First-principles data

HSE03+SOC run on Al3Ca3CoCu2Sr3 (Cm), external pressure of 2 GPa finished: density of states within about 0.4 eV of the Fermi level = 0.745 states/eV per atom
PBEsol run on P2ScY2Zr (Immm) finished: density of states within about 0.4 eV of the Fermi level = 0.978 states/eV per atom, highest zone-centre vibration of the computed cell = 290.9 cm⁻¹, energy of mixing from YScP and YZrP in the I4/mmm structure = 18.28 meV/atom
r2SCAN+rVV10 run on Al4Ga2N5P (P3m1), (11-20)-plane biaxial strain: +0.75% finished: density of states within about 0.4 eV of the Fermi level = 0.048 states/eV per atom, energy relative to the unstrained cell = 1.466 meV/atom, mean in-plane stress, positive in tension = 2.635 GPa
GAM run on Ag2CaIn (I4/mmm) finished: density of states within about 0.4 eV of the Fermi level = 0.438 states/eV per atom